Calculated properties

RPBE on r2SCAN+rVV10 geometries predicts that the short-circuited W(110)/Pca2_1-Hf0.5Zr0.5O2(001)/W(110) heterostructure (8 cation planes thick, ordered alloy, bcc W strained to fit the film, abrupt single-domain model, polarization counted from cubic fluorite, with Nb in place of all the outermost cations and 1/2 O added for each outermost cation at its top interface, polarized toward the top interface) (remark: not checked against measurements) has an electron barrier shift ΔΦe at the upper interface (nonstoichiometric minus stoichiometric) of -0.33 eV. PBEsol on r2SCAN+rVV10 geometries predicts that the short-circuited Mo(110)/Pca2_1-Hf0.5Zr0.5O2(001)/Mo(110) heterostructure (t = 8 cation layers, ordered alloy, bcc Mo strained to film, monodomain, abrupt interfaces, P = 0 for cubic fluorite, +1/2 H per outermost cation at top interface, P down (away from top)) (remark: not checked against measurements) has an electron barrier shift ΔΦe at the upper interface (nonstoichiometric minus stoichiometric) of -0.05 eV. TASK on r2SCAN+rVV10 geometries gives the short-circuited Ru(0001)/Pca2_1-Hf0.5Zr0.5O2(111)/Ru(0001) heterostructure (6 cation planes thick, ordered alloy, hcp Ru strained to fit the film, abrupt single-domain model, polarization counted from cubic fluorite, with 1/2 O added and 1/2 H added for each outermost cation at its top interface, polarized toward the top interface) (remark: not checked against measurements; the film became distorted at an interface) an electron barrier shift ΔΦe at the upper interface (nonstoichiometric minus stoichiometric) of 0.68 eV. r2SCAN+rVV10 predicts that a shorted capacitor of polar (Pca21) Hf0.5Zr0.5O2 (001) between Ti-ended TiN(111) electrodes (8 cation planes thick, ordered alloy, rock-salt TiN strained to fit the film, abrupt single-domain model, polarization counted from cubic fluorite, with 1/2 O removed for each outermost cation at its top interface, polarized away from the top interface) (remark: not checked against measurements; the film became distorted at an interface; the reference film became distorted at an interface) has an electron barrier shift ΔΦe at the upper interface (nonstoichiometric minus stoichiometric) of 0.19 eV. r2SCAN+rVV10 predicts that a shorted capacitor of wurtzite Al0.67Sc0.33N (0001) between Al(111) electrodes (8 cation planes thick, ordered alloy with zigzag chains of the rarer cation, fcc Al strained to fit the film, abrupt single-domain model, with 1/3 H added for each outermost cation at its top interface, polarized toward the top interface) (remark: not checked against measurements; an electrode reconstructed; an electrode reconstructed in the reference capacitor) has an electron barrier shift ΔΦe at the upper interface (nonstoichiometric minus stoichiometric) of -0.23 eV.